First-principles data

Compound & Space group & System & Functional & Remark & Result \\
\hline
CH$_{3}$OH* → CH$_{3}$O* + H* on Ru(0001) precovered with 11.8 F/nm² & - & 1.02 nm² cell & r2SCAN+rVV10//rev-vdW-DF2 & the same calculation in rev-vdW-DF2 missed its lab check on clean surfaces' barriers; the barrier may be too high, as the path starts above the reactants' lowest state & activation barrier from the adsorbed reactant 2.22 eV; reverse activation barrier from the separately adsorbed products 1.40 eV; energy of the transition state relative to the gas-phase reactant 0.71 eV; energy of the transition state less that on the clean surface, both relative to the gas 0.83 eV \\
amorphous In-Ga-Zn-O (In:Ga:Zn = 5:1:6) & - & metal atom (of those within 4 Å) whose 1s level changes most at interstitial H (charge +1) & LAK ΔSCF on r2SCAN geometries & not checked against measurements; a learned potential made the glass; without the cell's charged background, about 0.2 eV higher per unit of positive charge; some sites aren't minima in HSE06; some sites include a lasting rearrangement of the glass & core-level Zn 2p binding-energy shift (relative to its element's mean in the defect-free film, mean over 17 sites where that is Zn) 0.14 eV; core-level Zn 2p binding-energy shift (relative to its element's mean in the defect-free film, lowest of 17 sites where that is Zn) -0.58 eV; core-level Zn 2p binding-energy shift (relative to its element's mean in the defect-free film, highest of 17 sites where that is Zn) 0.61 eV \\
4H-SiC & - & B$_\text{C}$–Al$_\text{Si}$, 4H polytype, charge +1, spin 1/2, on the hexagonal site of Si and the quasi-cubic site of C, about Cs symmetry, nucleus: C with 3 Si at 1.86 to 1.89 Å and 1 Al at 1.93 Å, 3.38 Å from the atom with the most spin, mean of 2 alike & HSE06 hybrid DFT & this charge is never the stable one; probably depends on the cell's size & isotropic ¹³C hyperfine coupling a 2.38 MHz; axial ¹³C hyperfine coupling b (A∥ = a + 2b) 3.35 MHz; net spin on the atom (in its Voronoi cell) 0.030 electrons; net s spin on the atom (in its PAW sphere) 0.001 electrons; net p spin on the atom (in its PAW sphere) 0.018 electrons \\
12.5 cat.% Y-doped HfO$_{2}$ in the m-phase (P21/c) with 3.12% of its O sites vacant for charge balance and the dopants progressively filling adjoining cation layers perpendicular to the b direction of the ferroelectric cell & - & stress-free, Hf28Y4O62 cell & HSE06 hybrid DFT & not checked against measurements & shortest edge of the pseudocubic cell 5.178 Å; middle edge of the pseudocubic cell 5.201 Å; longest edge of the pseudocubic cell 5.313 Å \\
TiN & Fm$\bar{3}$m, No. 225 & ordered alloy with Cu on 1 of 8 Ti sites, neutral Ti7CuN8 cell of symmetry R3m & r2SCAN meta-GGA & - & mean lattice constant a (of the host's cell) 4.241 Å; mean cell angle α (of the host's cell) 90.05 degrees; mean cell angle β (of the host's cell) 90.05 degrees; mean cell angle γ (of the host's cell) 89.95 degrees \\
amorphous In-Ga-Zn-O (In:Ga:Zn = 3:1:2) & - & O atom (bonded to 2 In, 1 Ga and 1 Zn; 2.77 Å from the defect) at an O vacancy with one H 4.0 Å away (charge -1; as H on metal; the missing O was bonded to 2 In and 2 Zn; the metals nearest to the vacant site are In at 1.3 Å, In at 1.7 Å, In at 2.8 Å, Zn at 3.8 Å and Ga at 3.8 Å) & LAK on r2SCAN geometries & such values missed their lab check; a learned potential made the glass; metals trap two of the electrons, and in HSE06 such forms are almost never as stable as charge +1 & quadrupole coupling C_Q of ¹⁷O 1.41 MHz \\
amorphous In-Ga-Zn oxide (In:Ga:Zn = 3:2:1) & - & O atom (bonded to 2 Ga and 1 Zn; to 2 Ga and 2 Zn without the defect; 3.66 Å from the defect) at interstitial H (charge -1; as a hydroxyl; nearest metals Ga at 2.4 Å, In at 2.8 Å, Zn at 2.9 Å, Zn at 3.0 Å and Ga at 3.6 Å) & r2SCAN meta-GGA & not checked against measurements; a learned potential made the glass; it may ionize in a larger cell; metals trap two of the electrons, and in HSE06 such forms are almost never as stable as charge +1; includes a lasting rearrangement of the glass; without the cell's charged background, about 0.2 eV higher per unit of positive charge; with the core hole its sign may differ & initial-state O 1s binding-energy shift (relative to its element's mean in the defect-free film) -0.36 eV; initial-state O 1s binding-energy shift (relative to the same atom without the defect) -0.92 eV \\
the reaction Al(acac)(CH3)2* → Al(CH3)2* + acac* on Pt(111) & - & acac: acetylacetonate & RPBE//rev-vdW-DF2 & a reactant or product has no intact minimum; further bonds break past the saddle & energy of the transition state relative to the gas-phase reactant 1.06 eV \\
the gas-phase dissociative electron attachment e⁻ + Pt(CO)2(NCMe) → Pt(CO)(NCMe)⁻ (rearranged) + CO & - & NCMe: acetonitrile & PBE0-D3(BJ)//ωB97X-D3(BJ) & not checked against measurements & thermochemical threshold energy at 0 K 0.23 eV \\
noncrystalline Ta$_{2}$O$_{5}$ surface with 4.7 OH per 100 Å² & - & etch step *Ta + *OH + HBr(g) → *Ta-Br + H2O(g) (HBr turning OH into H2O), at a site with one Ta that starts bonded to O at 1.86, O at 1.90, O at 1.93, O at 1.97, O at 2.16 and O at 2.17 Å, 1.27 nm² cell & r2SCAN+rVV10 & not checked against measurements; one patch of a glass that a learned potential made; the surface is metastable, as it has a lower form & adsorption energy before reaction (negative if bound) -0.45 eV; reaction energy (from the separated reactants to the separated products) -0.31 eV; reaction energy (from the separated reactants to the separated products, at the best site found) -0.48 eV; reaction energy (from the separated reactants to the adsorbed products, before desorption) -0.58 eV \\
gas-phase reaction Rh(Me-amd)(CO)2 → Rh(Me-amd)(CO) + CO & - & Me-amd: N,N'-dimethylacetamidinate & a collision-limit estimate on ωB97M(2)//PBE0-D3(BJ) with Lindemann falloff & not checked against measurements & log10 of an upper bound on the rate constant in s⁻¹ (300 °C, in 100 Pa of N2) -1.8 \\
H-elimination step cyclo[CCCH$_{2}$CH$_{2}$CCCHCH]* → cyclo[CCCH$_{2}$CHCCCHCH]* + H* on an Ir(100) slab & - & - & harmonic transition-state theory on r2SCAN+rVV10//rev-vdW-DF2 & the same calculation in rev-vdW-DF2 missed its lab check on barriers & log10 of the forward rate constant in s⁻¹ (200 °C) 5.0; log10 of the forward rate constant in s⁻¹ (300 °C) 6.3; log10 of the forward rate constant in s⁻¹ (400 °C) 7.3; log10 of the backward rate constant in s⁻¹ (300 °C, per site at unit coverages) 3.5 \\
the reaction MoCl4* → MoCl3* + Cl* on Mo(321) precovered with 7.2 Cl per nm² & - & 1.11 nm² cell & rev-vdW-DF2 & this method missed its lab check on clean surfaces' barriers; the saddle has no imaginary mode on a rigid slab; the layer rearranges into a higher form than its reference, and a lower one may exist; the saddle is mainly another motion than the bond's breaking & energy of the transition state relative to the gas-phase reactant -3.30 eV; energy of the transition state less that on the clean surface, both relative to the gas 2.60 eV \\
amorphous In-Ga-Zn-O (In:Ga:Zn = 1:3:2) & - & O atom (bonded to 1 In and 2 Ga; 3.64 Å from the defect) at interstitial H (charge +1; as a hydroxyl; nearest metals Ga at 2.3 Å, Ga at 2.4 Å, Zn at 2.5 Å, Zn at 2.9 Å and Ga at 3.1 Å) & r2SCAN meta-GGA & such values missed their lab check; a learned potential made the glass; includes a lasting rearrangement of the glass & quadrupole coupling C_Q of ¹⁷O 2.90 MHz; field-gradient asymmetry η 0.70 \\
aqueous-phase Ga–O bond scission by HF + H$_{3}$O⁺ in the Ga$_{2}$O$_{3}$ model cluster GaF$_{2}$(H$_{2}$O)-OGa(OH)$_{2}$(H$_{2}$O) & - & 3 further explicit waters, etchant at 1 mol/L, its parts already together, a path on which the metal first binds the new group & ωB97M-V/SMD//B3LYP-D4 & this method missed its lab check; includes the metal's uptake of water; the metal may hold too few waters; forms with a further bridge, which can be much lower, were left out & Gibbs energy of the reactant complex relative to the separated reactants (25 °C) -65.6 kJ/mol; Gibbs energy of the first transition state relative to the separated reactants (Ga-F forms and H transfer, 25 °C) -50.5 kJ/mol; Gibbs energy of the first intermediate relative to the separated reactants (with the bond whole and a new group other than water on the metal, 25 °C) -83.9 kJ/mol; Gibbs energy of the second transition state relative to the separated reactants (H transfer, 25 °C) -37.7 kJ/mol; Gibbs energy of the second intermediate relative to the separated reactants (with the bond whole and a new group other than water on the metal, 25 °C) -42.3 kJ/mol; Gibbs energy of the third transition state relative to the separated reactants (Ga-O breaks and H transfer, 25 °C) -36.1 kJ/mol \\
O vacancy in the vicinity of the a-HfO$_{2}$/a-La$_{2}$O$_{3}$ interface & - & 2.3 Å into the amorphous HfO2 from interface 1, at a site bonded to 3 Hf & HSE06 hybrid DFT & one site in one model; not converged with the cell's size; a lower structure may be missing; this method missed its lab check; includes rebonding & vertical level above valence band of amorphous La2O3 (charge +2 to +1) 4.48 eV; relaxation energy after the vertical transition (charge +2 to +1) 1.23 eV; vertical level above valence band of amorphous La2O3 (charge +1 to +2) 1.90 eV; relaxation energy after the vertical transition (charge +1 to +2) 1.35 eV; mass-weighted displacement ΔQ between the charge states (+2/+1) 9.1 amu^½ Å \\
monoclinic ZrO2 & P21/c & Ca on Zr's site next to Cl on O's site, charge -2, spin 1/2, on the O site with 3 Zr at a mean 2.09 Å, about C1 symmetry, nucleus: Zr with 6 O at 2.05 to 2.29 Å and 1 Cl at 2.47 Å, with the most spin & HSE06 hybrid DFT & not checked against measurements & quadrupole coupling eQVzz/h of ⁹¹Zr 29.1 MHz; field-gradient asymmetry η 0.89 \\
NiSi & Pnma & C-H pair (C off-centre on a vacant Ni site and interstitial H), MnP type structure, 96-site supercell, 2.71 Å apart, sharing 1 host neighbour, C beside 4 Si and 1 Ni, H beside 3 Ni and 2 Si & r2SCAN meta-GGA & - & change in the relaxation volume on pairing 0.3 Å³; largest displacement of a host atom 0.63 Å; Bader charge of C -2.53 e; shortest C-Si distance 1.89 Å; displacement of C off the lattice site 0.93 Å; Bader charge of H -0.31 e \\
ZrHfO$_{4}$ & Pc, No. 7 & H$_\text{i}$–Ti$_\text{Hf}$, polar orthorhombic phase, Hf and Zr in alternate (001) planes, charge -2, spin 1/2, about C1 symmetry, nucleus: Ti with 7 O at 2.05 to 2.51 Å, part of the defect and with the most spin & HSE06 hybrid DFT & not checked against measurements & quadrupole coupling eQVzz/h of ⁴⁷Ti 48.6 MHz; field-gradient asymmetry η 0.59 \\
amorphous In-Ga-Zn oxide (In:Ga:Zn = 1:1:4) & - & Zn atom (with a share of the trapped electrons; neighbours O at 1.94, 1.96 and 2.13 Å; nearest metal Zn at 2.53 Å; 1.61 Å from the defect) at an O vacancy (charge 0; the missing O was bonded to 1 In and 2 Zn; nearest metals Zn at 1.6 Å, Zn at 1.7 Å, In at 1.8 Å, Zn at 2.8 Å and In at 3.0 Å) & LAK ΔSCF on r2SCAN geometries & not checked against measurements; a learned potential made the glass & core-level Zn 2p binding-energy shift (relative to its element's mean in the defect-free film) 0.17 eV \\
γ-InSe:Si (R3m) with 3.12% of In replaced by Si (5.3 × 10^20 cm^-3) & - & bulk layered crystal, periodic array of neutral dopants, site beside 3 Se and 1 In (in its layer's upper half, along z), at the undoped r2SCAN+rVV10 lattice, site symmetry 3m, no spin-orbit coupling & r2SCAN on r2SCAN+rVV10 geometries & not checked against measurements; another form is close in energy, and other methods may prefer it; the sampled k-points may miss some valleys & Fermi level above the conduction band edge (undoped host with as many electrons in jellium) 0.770 eV \\
alpha-GaN & - & V$_\text{Ga}$–S$_\text{N}$, charge -1, spin 1/2, about C1 symmetry, nucleus: Ga with 4 N at 1.94 to 1.95 Å, 4.73 Å from the atom with the most spin & DD-PBE0 on HSE06 geometries & the isotropic part lacks core polarization & isotropic ⁶⁹Ga hyperfine coupling a 5.68 MHz; axial ⁶⁹Ga hyperfine coupling b (A∥ = a + 2b) 2.11 MHz \\
C & Fd-3m & In on C's site at the intrinsic stacking fault on (111), charge 0, with its carrier, as in a heavily doped crystal & r2SCAN meta-GGA & - & Bader charge of In (on the site nearest the fault plane) 1.36 e; distance from In to its nearest atom (on the site nearest the fault plane) 1.891 Å; Bader charge of In (far from the fault) 1.34 e; distance from In to its nearest atom (far from the fault) 1.888 Å; relaxation volume (far from the fault) 16.5 Å³ \\
a-SiO$_{2}$ with a free-OH surface coverage of 1.4 groups/nm² & - & etch step (*O)3Si(OH) + HF(g) + NH3(g) → (*O)2SiF(OH) + *OH + NH3(g) (HF breaking the Si-O back bond, with NH3 as the proton's relay), at the Si that starts bonded to O at 1.62, O at 1.63, O at 1.65 and O at 1.66 Å, whose 1.66 Å bond breaks, 1.45 nm² cell & r2SCAN+rVV10 & one patch of a glass that a learned potential made; one site of one small amorphous model; other bonds change too; the surface is metastable, as it has a lower form & highest occupied level of the slab (after the step, with any gaseous product gone, relative to vacuum) -7.49 eV; lowest unoccupied level of the slab (after the step, with any gaseous product gone, relative to vacuum) -1.76 eV; change in the cell's outward dipole (after the step, with any gaseous product gone, from the surface before the step) 0.09 e Å \\